DFT results

| compound | symmetry | system | functional | electronic density of states near the Fermi level (within about 0.4 eV) [states/eV per atom] |
|---|---|---|---|---|
| Hf₃S₂SeTe₃ | Cm | Bi on the Hf site (next to 2 S, 1 Se and 3 Te), 1 in 9 | HSEsol | 0.158 |